First-principles data

With ωB97M-V//ωB97X-D3(BJ), we obtain for the gas-phase dissociative ionization e⁻ + OiPr → Me2CO + H⁺ + 2 e⁻ (parent molecule: isopropoxyl radical) (remark: not checked against measurements) a thermochemical threshold energy at 0 K of 13.91 eV.
Calculations on the gas-phase dissociative electron attachment e⁻ + GeHMe2 → GeMe2⁻ + H with r2SCAN-D4//ωB97X-D3(BJ) (remark: not checked against measurements) yield a thermochemical threshold energy at 0 K of 1.74 eV.